With HSE06, we obtain for CsGdSe<sub>4</sub> (space group P4/nbm, #125) a calculated band gap of 1.33 eV.

With HSE06, we obtain for Cs3Mo2O7Br (space group P63/mmc) a calculated band gap of 4.18 eV.

Calculations on Ba<sub>2</sub>(O<sub>2</sub>)F<sub>2</sub> (space group C2/m, #12) with HSE06 yield a calculated band gap of 5.03 eV.

Calculations on CsTe4 (space group P21/c) with DD-r2SCANH with spin-orbit coupling yield a calculated band gap of 0.90 eV.